Calculated properties

the gas-phase dissociative electron attachment e⁻ + Te(NH2)(NEtMe) → Te(NH2) + NEtMe⁻ was studied in ωB97M-V//ωB97X-D3(BJ) (remark: not checked against measurements), where its thermochemical threshold E$_{th}$(0 K) equals 1.23 eV.
the gas-phase ion-pair formation e⁻ + SiH(OEt) → Si(OEt)⁺ + H⁻ + e⁻ was studied in ωB97M-V//ωB97X-D3(BJ) (remark: not checked against measurements), where its thermochemical threshold E$_{th}$(0 K) equals 8.37 eV.